Calculated properties

Calculations on tin-119 Mössbauer spectra of hexagonal Ga3 Mg3 Sn1 (P6_3/m) with r²SCAN yield an isomer shift (IS) at the Sn site relative to CaSnO3 or SnO2 of 2.22 mm/s, a quadrupolar splitting for Sn of 0.73 mm/s, a principal EFG component Vzz at the Sn site of -8.78 ×10²¹ V/m² and a Sn-site field-gradient asymmetry parameter of 0.00.
Calculations on tin-119 Mössbauer spectra of cubic Bi1 Rh1 Sn1 (F-43m) with r²SCAN yield an isomer shift (IS) at the Sn site relative to CaSnO3 or SnO2 of 2.13 mm/s and a quadrupolar splitting for Sn of 0.00 mm/s.